{"compound": "tetragonal molybdenum disilicide (MoSi₂)", "space_group": "I4/mmm", "system": "Mo substituting for Si and paired with an Si self-interstitial, lowest such form found", "method": "r2SCAN + dilute-defect thermodynamics with r2SCAN vibrations", "remark": "not checked against measurements; may not be converged with the cell's size", "base-10 logarithm of the equilibrium number of defects per lattice site at 400 °C in the stoichiometric compound": -61.0, "log10 of the equilibrium defect concentration per lattice site at 400 °C with 0.2 at.% excess Mo": -39.2, "log10 of the equilibrium defect concentration per lattice site at 400 °C with 0.2 at.% excess Si": -75.7}